Simulation summary

Compound	Symmetry	Case	Functional	Remark	Result
monoclinic In4AlPAs4	Cm	neutral Al_i, supercell size: 30 atoms, reference: pure elements	r2SCAN	doubtful: it includes the strain energy of another functional's geometry	ΔEf 2.95 eV
rhombohedral CoPd	R-3m	(11-20) slab, t_film = 6.7 Å	PBE	-	average nearest-neighbor distance ⟨dNN⟩ 2.505 Å; film thickness measured between the outermost atomic centers 5.431 Å; separation of the closest pair of atoms 2.354 Å